Simulation summary

## monoclinic B2IrPd3 in Pm
r²SCAN results
imaginary dielectric function ε_2 (interband only) at 0.5 eV: 55
imaginary dielectric function ε_2 (interband only) at 0.75 eV: 29
imaginary dielectric function ε_2 (interband only) at 1 eV: 17
imaginary dielectric function ε_2 (interband only) at 1.25 eV: 17
imaginary dielectric function ε_2 (interband only) at 1.5 eV: 18
imaginary dielectric function ε_2 (interband only) at 2 eV: 17

## monoclinic Au6PdZn2 in C2/m
r²SCAN results
imaginary dielectric function ε_2 (interband only) at 3 eV: 7.8
imaginary dielectric function ε_2 (interband only) at 5 eV: 5.0

## orthorhombic Ru5V2W in Pbam
r²SCAN results
imaginary dielectric function ε_2 (interband only) at 0.5 eV: 59
imaginary dielectric function ε_2 (interband only) at 0.75 eV: 45
imaginary dielectric function ε_2 (interband only) at 1 eV: 47
imaginary dielectric function ε_2 (interband only) at 1.25 eV: 48
imaginary dielectric function ε_2 (interband only) at 1.5 eV: 49
imaginary dielectric function ε_2 (interband only) at 2 eV: 50

## Ni4ZnAl5 in P4/mmm
r²SCAN results
imaginary dielectric function ε_2 (interband only) at 0.5 eV: 73
imaginary dielectric function ε_2 (interband only) at 0.75 eV: 24
imaginary dielectric function ε_2 (interband only) at 1 eV: 17
imaginary dielectric function ε_2 (interband only) at 1.25 eV: 31
imaginary dielectric function ε_2 (interband only) at 1.5 eV: 31
imaginary dielectric function ε_2 (interband only) at 2 eV: 15